First-principles data

Calculations on the IrSbP(001) surface (space group P21/c) (top layer Sb, then P) with DFT-r2SCAN yield a theoretical forbidden gap width at the crystal surface of 0.00 eV.

With DFT-r2SCAN, we obtain for the Ruddlesden–Popper Sr3Ti2O7(101) surface (space group I4/mmm) (top layer a half-occupied layer of Sr, then O, Sr and O) a theoretical forbidden gap width at the crystal surface of 2.17 eV.

Calculations on the Ca(H2PO4)2·H2O(-123) surface (space group P-1) (top layer H, then H (out of CaH4O5), O (out of HPO2), H2O (out of CaH4O5), O (out of PO2), PO (out of PO2), H, CaH2O4 (out of CaH4O5), HPO (out of HPO2), HPO2, CaH3O5 (out of CaH4O5) and PO2) with r²SCAN+rVV10 yield a theoretical forbidden gap width at the crystal surface of 5.71 eV.

Calculations on the (001) surface of Hf3N4 (space group C2/m) (ending in N over Hf) with DFT-r2SCAN yield a theoretical forbidden gap width at the crystal surface of 1.30 eV.